Formula	Symmetry	Case	Method	Remark	Result
K<sub>2</sub>SrSnTe<sub>4</sub>	I-42m, tetragonal	[100] axis strained uniaxially by -0.75%	SevenNet-0+D3(BJ) (machine-learned potential)	-	strain energy E<sub>s</sub> 0.157 meV per atom; applied uniaxial stress (σ > 0 for tension) -0.198 GPa
ScGaAlN3	P3m1	-0.75% biaxial strain in the (0001) plane	DFT (r2SCAN)	-	strain energy E<sub>s</sub> 2.174 meV per atom; avg. in-plane stress (+ = tension) -4.586 GPa
KLuSe<sub>2</sub>	P-3m1, trigonal	+2% isotropic strain within the (10-10) plane	DFT (r2SCAN)	-	strain energy E<sub>s</sub> 5.909 meV per atom; avg. in-plane stress (+ = tension) 1.626 GPa
BaCaNi	P2<sub>1</sub>/m, monoclinic	[100] axis strained uniaxially by +2%	DFT (LDA)	-	strain energy E<sub>s</sub> 0.801 meV per atom; applied uniaxial stress (σ > 0 for tension) 0.429 GPa
ZnO	I4cm	-3% biaxial strain in the (110) plane	Tersoff (force field)	doubtful: it relaxed to a cell whose proportions differ from the given one's by over 8%	strain energy E<sub>s</sub> 491.4 meV per atom; avg. in-plane stress (+ = tension) -161.8 GPa
Lu<sub>2</sub>C<sub>3</sub>N<sub>6</sub>	R32, rhombohedral	+0.75% isotropic strain within the (10-10) plane	DFT-PBEsol	-	strain energy E<sub>s</sub> 0.894 meV per atom; avg. in-plane stress (+ = tension) 1.285 GPa
Ga<sub>2</sub>Al<sub>2</sub>PAs<sub>3</sub>	Fmm2, orthorhombic	-0.75% isotropic strain within the (001) plane	OFR2	-	strain energy E<sub>s</sub> 0.971 meV per atom; avg. in-plane stress (+ = tension) -0.938 GPa
Ga<sub>2</sub>SSe<sub>2</sub>	Imm2, orthorhombic	(001)-plane biaxial strain: +2%, cell clamped out of plane	DFT (LDA)	-	strain energy E<sub>s</sub> 5.256 meV per atom; avg. in-plane stress (+ = tension) 1.883 GPa